Formula & Symmetry & Theory & Remark & Alloy formation enthalpy from the P4/mmm parent compounds PtAu$_3$ and PtZn$_3$ [meV atom⁻¹] \\
\hline
Pt$_2$Zn$_5$Au & I4/mmm, No. 139 & WC & doubtful: it includes the strain energy of another functional's geometry & -150.7 \\